Simulation summary

r²SCAN gives the (31-1) surface of HfF4 [C2/c] a surface energy of 0.49 J/m2.